Q: What does DFT (PBEsol) give for YPd2Zn5 (C2/m)?
A: The a-axis length is 10.46 Å, the cell parameter along the b axis is 7.377 Å, the c-axis length is 3.671 Å, the density ρ is 7.871 g/cm3, the mean nearest-neighbor separation is 2.561 Å and the mean interatomic distance between palladium and its 7 nearest neighbouring atoms is 2.558 Å.

Q: What does r²SCAN+D3(BJ) give for Sb substituting for Ag in AgNCO (P21/m) (sublattice concentration 1/8)?
A: The a-axis length is 3.252 Å, the cell parameter along the b axis is 6.255 Å, the c-axis length is 5.869 Å, the mean dopant-site bond length (CN = 2) is 2.365 Å and the change in cell volume per atom is 4.957 %.

Q: What does r2SCAN meta-GGA give for Fe substituting for Ti in geikielite (MgTiO3) (sublattice concentration 1/8)?
A: The a-axis length is 5.046 Å, the c-axis length is 13.86 Å, the mean dopant-site bond length (CN = 6) is 1.959 Å and the change in cell volume per atom is -0.429 %.

Q: What does r2SCAN meta-GGA give for Na substituting for Ca in CaRuNiSi2 (I-4m2) (sublattice concentration 1/5)?
A: The a-axis length is 3.966 Å, the c-axis length is 10.05 Å, the mean dopant-site bond length (CN = 16) is 3.141 Å and the change in cell volume per atom is -0.561 %.

Q: What does r2SCAN meta-GGA give for Sn substituting for Al in Ti2Pd9Al (P4/mmm) (sublattice concentration 1/4)?
A: The a-axis length is 3.897 Å, the c-axis length is 11.69 Å, the mean dopant-site bond length (CN = 12) is 2.806 Å and the change in cell volume per atom is 0.856 %.

Q: What does r2SCAN meta-GGA give for Ni substituting for Pd in YPt5Pd2 (Pbam) (sublattice concentration 1/8)?
A: The a-axis length is 5.645 Å, the cell parameter along the b axis is 11.50 Å, the c-axis length is 3.977 Å, the mean dopant-site bond length (CN = 12) is 2.814 Å and the change in cell volume per atom is -0.447 %.

Task: estimate the r2SCAN meta-GGA result for LiF2H (R-3m).
Answer: a-axis length 2.939 Å and c-axis length 13.11 Å
When it is measured, a = 3.003, c = 13.186 Å (CsCl2I type).

Q: What does DFT (PBEsol) give for In substituting for Ga (2-fold site) in FeGa5 (I4/mcm) (sublattice concentration 1/20)?
A: The a-axis length is 6.269 Å, the c-axis length is 9.650 Å and the mean dopant-site bond length (CN = 2) is 2.510 Å.

Task: estimate the r2SCAN meta-GGA result for La6Cu3Zn11InGa9 (P2).
Answer: a-axis length 6.092 Å, cell parameter along the b axis 10.54 Å and c-axis length 9.595 Å

Task: estimate the r2SCAN meta-GGA result for Mn substituting for Mo in TaMoFe4 (F-43m) (sublattice concentration 1/4).
Answer: a-axis length 6.812 Å, mean dopant-site bond length (CN = 16) 2.844 Å and change in cell volume per atom -0.429 %

Q: What does DFT (PBEsol) give for Ti substituting for Hf (next to 3 Al, 12 Mn and 1 Nb) in Hf2NbMn8Al (P3m1) (sublattice concentration 1/6)?
A: The a-axis length is 4.744 Å, the c-axis length is 7.845 Å, the mean dopant-site bond length (CN = 16) is 2.784 Å and the change in cell volume per atom is -0.871 %.

Q: What does r²SCAN+D3(BJ) give for Ti substituting for In (site 2 of 2) in epsilon-InSe (P-6m2) (1 in 16)?
A: The a-axis length is 4.015 Å, the c-axis length is 16.88 Å, the mean dopant-site bond length (CN = 4) is 2.560 Å and the change in cell volume per atom is -0.413 %.

Q: What does r²SCAN+D3(BJ) give for BiInSb6Te12 (P1)?
A: The a-axis length is 4.293 Å, the cell parameter along the b axis is 7.424 Å and the c-axis length is 20.74 Å.

Q: What does HSE06 hybrid DFT give for Zr substituting for Se in SrSeO3 (Pnma) (sublattice concentration 1/8)?
A: The a-axis length is 12.86 Å, the cell parameter along the b axis is 5.587 Å, the c-axis length is 4.393 Å, the mean dopant-site bond length (CN = 3) is 1.927 Å and the change in cell volume per atom is 1.678 %.

Q: What does r2SCAN meta-GGA give for Br substituting for Mg in MgO2 (Pa-3) (sublattice concentration 1/8)?
A: The a-axis length is 4.952 Å, the mean dopant-site bond length (CN = 6) is 2.444 Å and the change in cell volume per atom is 8.008 %.

Q: What does r2SCAN meta-GGA give for Sr6SeTe5 (C2/m)?
A: The a-axis length is 8.130 Å, the cell parameter along the b axis is 14.08 Å and the c-axis length is 8.126 Å.

Task: estimate the r2SCAN meta-GGA result for Ba2SrPbSe4 (P2/m).
Answer: a-axis length 7.870 Å, cell parameter along the b axis 4.555 Å and c-axis length 7.897 Å

Task: estimate the r2SCAN meta-GGA result for Si substituting for C (next to 6 Ti) in HfTiGaC (P-3m1) (sublattice concentration 1/8).
Answer: a-axis length 3.233 Å, c-axis length 13.64 Å, mean dopant-site bond length (CN = 6) 2.362 Å and change in cell volume per atom 3.166 %

Task: estimate the r2SCAN meta-GGA result for P substituting for Si (site 3 of 7) in Si13C (Imm2) (3.85% P).
Answer: a-axis length 3.757 Å, cell parameter along the b axis 26.27 Å, c-axis length 5.214 Å, mean dopant–nearest-neighbour distance 1.872 Å and change in cell volume per atom -0.835 %

Q: What does DFT (PBEsol) give for a (10-10) film of TiV2 (about 13 Å thick)?
A: The a-axis length is 4.994 Å, the cell parameter along the b axis is 7.955 Å, the mean nearest-neighbor separation is 2.507 Å and the geometric thickness (center to center of the outermost atoms) is 11.27 Å.

Task: estimate the r2SCAN meta-GGA result for Cd substituting for Pd (11-fold site) in ZrPd6Si4 (P-6m2) (1 in 36).
Answer: a-axis length 7.128 Å, c-axis length 3.745 Å, mean dopant-site bond length (CN = 11) 2.772 Å and change in cell volume per atom 0.775 %

Q: What does DFT (PBEsol) give for SmRh2B2C (I4/mmm)?
A: The a-axis length is 3.778 Å, the c-axis length is 10.32 Å, the density ρ is 8.784 g/cm3, the mean nearest-neighbor separation is 1.919 Å and the closest atom–atom distance is 1.495 Å.

Task: estimate the r2SCAN meta-GGA result for Zn substituting for Cu (site 2 of 3) in Ag3Cu3P2S8 (P1) (sublattice concentration 1/6).
Answer: a-axis length 6.406 Å, cell parameter along the b axis 6.335 Å, c-axis length 7.698 Å, mean dopant-site bond length (CN = 4) 2.347 Å and change in cell volume per atom 1.729 %

Task: estimate the r2SCAN meta-GGA result for Ge5Si4C (R3m).
Answer: a-axis length 3.794 Å, c-axis length 46.75 Å, density ρ 4.167 g/cm3, mean nearest-neighbor separation 2.276 Å and closest atom–atom distance 2.017 Å